At the PET-MAD-S 1.6 (machine-learned potential) level, GaAl3N3As (No. 8) shows a lowest zone-center optical phonon frequency (negative if imaginary) of 126.8 cm-1.
According to GGA-PBEsol, SrTlB2O6 (No. 148) has a lowest zone-center optical phonon frequency (negative if imaginary) of 97.81 cm-1.
According to vdW-DF3-opt1, Ba3La (P-6m2) has a lowest zone-center optical phonon frequency (negative if imaginary) of 22.98 cm-1.
At the GGA-PBEsol level, HfMo2Si2C5 (P3m1) shows a lowest zone-center optical phonon frequency (negative if imaginary) of 23.30 cm-1.
According to GGA-PBEsol, In3Al2P2Sb3 (R3m) (+3% uniaxial strain along [1-100], other dimensions held) has a lowest zone-center optical phonon frequency (negative if imaginary) of 26.65 cm-1.
At the r²SCAN level, Ca4Pt2FeNiN2 (No. 139) (under biaxial strain of -0.8% in the (001) plane) shows a lowest zone-center optical phonon frequency (negative if imaginary) of 34.50 cm-1.
At the HSE06 level, Zr2TiAl (Fm-3m) (remark: doubtful) shows a lowest zone-center optical phonon frequency (negative if imaginary) of 174.5 cm-1.
According to PET-MAD-S 1.6 (machine-learned potential), BaCaAg2P2 (barium calcium silver phosphide) (No. 164) has a lowest zone-center optical phonon frequency (negative if imaginary) of 76.49 cm-1, an orientation-averaged phonon thermal conductivity at 300 K of 2.456 W/mK, a phonon thermal conductivity κph in the plane normal to c at 300 K of 2.760 W/mK, a c-axis component of the lattice thermal conductivity tensor at 300 K of 1.849 W/mK and an average lattice thermal conductivity of the isotopically pure crystal at 300 K of 2.470 W/mK.
At the r²SCAN level, Cs2NaInBr4 (cesium sodium indium bromide) (No. 10) (at the lattice parameters of Cs2NaInI4) shows a lowest zone-center optical phonon frequency (negative if imaginary) of -59.31 cm-1, a mean electronic dielectric constant ε∞ of 2.718 and an orientationally averaged refractive index in the long-wavelength limit of 1.649.
According to GGA-PBEsol, CuIrSiS4 (No. 74) has a lowest zone-center optical phonon frequency (negative if imaginary) of 116.2 cm-1.
At the PET-OMat-S+D3(BJ) (machine-learned potential) level, BaAlSnH (barium aluminum tin hydride) (No. 156) shows a lowest zone-center optical phonon frequency (negative if imaginary) of 106.4 cm-1.
According to GGA-PBEsol, Ti2NbSb (titanium niobium antimonide) (No. 40) has a lowest zone-center optical phonon frequency (negative if imaginary) of 97.05 cm-1.
At the r²SCAN level, LaMoN3 (Ama2) shows a lowest zone-center optical phonon frequency (negative if imaginary) of 33.93 cm-1.
According to GGA-PBEsol, SnGe5S2Te4 (No. 8) has a lowest zone-center optical phonon frequency (negative if imaginary) of 40.25 cm-1.
At the r²SCAN level, Na3MoO3F3 (No. 146) (under biaxial strain of -1.5% in the (0001) plane) shows a lowest zone-center optical phonon frequency (negative if imaginary) of 133.8 cm-1, a mean electronic dielectric constant ε∞ of 2.459, an orientationally averaged refractive index in the long-wavelength limit of 1.568 and a birefringence (ne − no) of -0.092.
According to GGA-PBEsol, BaInAs (barium indium arsenide) (No. 156) has a lowest zone-center optical phonon frequency (negative if imaginary) of 91.96 cm-1.
According to PET-OMat-S (machine-learned potential), Co2Fe7 intermetallic (No. 162) has a lowest zone-center optical phonon frequency (negative if imaginary) of 126.6 cm-1.
At the HSE06 level, Pd3Ge2 (P-3m1) shows a lowest zone-center optical phonon frequency (negative if imaginary) of 65.40 cm-1.
At the PET-OMat-S (machine-learned potential) level, WGe5C6 (C222) (on the lattice of WSi5C6) shows a lowest zone-center optical phonon frequency (negative if imaginary) of 118.5 cm-1.
At the GGA-PBEsol level, Fr2CuCl5 (francium copper chloride) (No. 123) shows a lowest zone-center optical phonon frequency (negative if imaginary) of 39.55 cm-1.
At the MACE-MPA-0 (machine-learned potential) level, CaCdO2 (calcium cadmium oxide) (No. 62) shows a lowest zone-center optical phonon frequency (negative if imaginary) of -53.36 cm-1.
According to GGA-PBEsol, B4NP2As (No. 25) has a lowest zone-center optical phonon frequency (negative if imaginary) of 142.1 cm-1.
According to MACE-MPA-0 (machine-learned potential), Ga2BNP2 (No. 8) has a lowest zone-center optical phonon frequency (negative if imaginary) of 102.0 cm-1.
At the r²SCAN level, BaSrMg2 intermetallic (No. 123) shows a lowest zone-center optical phonon frequency (negative if imaginary) of 35.17 cm-1.